Simulation summary

## Sn2TiHfS8 (space group #12), +4.5% shear strain between [100] and [010]
MACE-MPA-0+D3(BJ) (machine-learned potential) results
strain energy: 4.084 meV/atom
σ_shear: 1.315 GPa

## NiBrI (space group #160), +3% biaxial strain in the (0001) plane
MACE-MPA-0+D3(BJ) (machine-learned potential) results
strain energy: 12.22 meV/atom
mean in-plane stress (negative in compression): 2.366 GPa

## GaInO3 (space group #148), +3.38% shear strain between [1-100] and [11-20]
DFT-PBE results
strain energy: 3.148 meV/atom
σ_shear: 2.553 GPa

## Hf2CN (space group #166), +1% uniaxial strain along [100]
CHGNet 0.3.0 (machine-learned potential) results
strain energy: 0.934 meV/atom
axial stress under uniaxial loading (tensile positive): 2.479 GPa

## TiGeO4 (space group Cmmm), +1.6% biaxial strain in the (001) plane
optB88-vdW results
strain energy: 5.451 meV/atom
mean in-plane stress (negative in compression): 5.142 GPa

## Bi3Sb (space group #6), +0.75% uniaxial strain along [001]
MACE-MPA-0 (machine-learned potential) results
strain energy: 0.263 meV/atom
axial stress under uniaxial loading (tensile positive): 0.300 GPa

## BN, 2D slab, +0.75% biaxial strain in its plane
DFT-PBEsol results
strain energy: 2.893 meV/atom
average in-plane stress (tensile positive): 2.621 N/m

## SiO2 (space group #179), +0.75% uniaxial strain along [0001]
BKS (force field) results
strain energy: 0.278 meV/atom
axial stress under uniaxial loading (tensile positive): 0.679 GPa